Simulation summary

| compound | symmetry | system | method | energy relative to the unstrained cell [meV/atom] | mean in-plane stress, positive in tension [GPa] |
|---|---|---|---|---|---|
| Cd$_{2}$OS | P3m1, no. 156 | ε$_{biax}$ = +3.6% in the (0001) plane, all other strains zero | rev-vdW-DF2 | 22.64 | 4.404 |